| crystal | case | method | remark | C_Q(⁶⁷Zn) [MHz] | EFG asymmetry parameter η |
|---|---|---|---|---|---|
| InGaZnO4 with an amorphous structure | Zn atom (neighbours O at 1.91, 1.98, 2.08 and 2.24 Å; H at 1.79 Å; nearest metal In at 3.08 Å; 1.79 Å from the defect) at interstitial H (charge -1; as H on metal; nearest metals Zn at 1.8 Å, In at 2.0 Å, Ga at 2.8 Å, Ga at 3.1 Å and In at 3.2 Å) | LAK on r2SCAN geometries | such values missed their lab check; a learned potential made the glass; usually not the lowest form at this charge | -22.5 | 0.76 |